La substituting for Ba in Ba2PdCuAl6 [R-3m] (1 in 8) was studied in HSE06 hybrid DFT, where its electronic DOS in a window of about ±0.4 eV centered on the Fermi energy equals 0.256 states/eV per atom.
Within vdW-DF-cx, Ni [Fm-3m] is found to have an electronic DOS in a window of about ±0.4 eV centered on the Fermi energy of 1.520 states/eV per atom, a spin polarisation in the vicinity of the Fermi level of -66.50 % and a highest spin magnetic moment among all atomic sites of 0.641 μ_B. In the lab, it shows an ordered moment of 0.6 μB (fcc, for Ni, 0 K, neutron diffraction).
Within SCAN+rVV10, the point defect Au_Zn in LaZnC (lanthanum zinc carbide) [C2/m] (1/8 substitution) is found to have an electronic DOS in a window of about ±0.4 eV centered on the Fermi energy of 0.655 states/eV per atom.
The point defect Nb_Mo in MoAgCl6 (molybdenum silver chloride) [R-3] (1/4 substitution) was studied in r2SCAN meta-GGA, where its electronic DOS in a window of about ±0.4 eV centered on the Fermi energy equals 0.304 states/eV per atom, its spin polarisation in the vicinity of the Fermi level equals 96.39 %, its net spin magnetic moment per cell equals 3 μ_B and its highest spin magnetic moment among all atomic sites equals 0.959 μ_B.